DFT results

## interstitial F at the coincidence interface of NiAl(110) with N-terminated wurtzite AlN(000-1), Γ = 1/0.93 atoms/nm², 8:11 interface supercell, twisted by 12.4°, AlN lattice strained 3.7% and -2.7%
DFT-r2SCAN results
remark: not checked against measurements; an idealized interface, with no sites tried inside the AlN
segregation energy for the energetically preferred site, interstitial solute in bulk NiAl as reference (negative = stable segregation): -3.78 eV